With PBEsol on HSE06 geometries, we obtain for S on As's site next to a vacancy of Ga in zinc-blende GaAs (F-43m) (charge 0, spin 1, about Cs symmetry, nucleus: S with 3 Ga at 2.37 Å, part of the defect, 4.01 Å from the atom with the most spin) (remark: the ground state is unsure) a C<sub>Q</sub>(³³S) of 18.5 MHz and an atomic spin population (Voronoi partitioning) of 0.015 electrons. Calculations on S on N's site next to S on N's site in wurtzite AlN (P63mc) (charge -1, spin 1/2, about Cs symmetry, nucleus: S with 4 Al at 2.21 to 2.25 Å, part of the defect, 2.25 Å from the atom with the most spin) with DFT-HSE06 yield a C<sub>Q</sub>(³³S) of 3.02 MHz, an asymmetry of the EFG tensor of 0.43 and an atomic spin population (Voronoi partitioning) of 0.000 electrons.